First-principles data

Compound, Space group, Theory, Result
PbSc2S4(100) surface, "Pnma, No. 62", r2SCAN meta-GGA, ionization potential 5.51 eV
perovskite lanthanum yttrium oxide, -, r2SCAN meta-GGA, highest zone-centre vibrational wavenumber excluding the longitudinal-optical (LO) shift 608 cm-1; dS/dΩ of the strongest Raman line within 700–1400 cm⁻¹ 0.0 10⁻⁹ per cm and steradian; Raman efficiency summed over all non-longitudinal modes between 700 and 1400 cm⁻¹ 0.0 10⁻⁹ per cm and steradian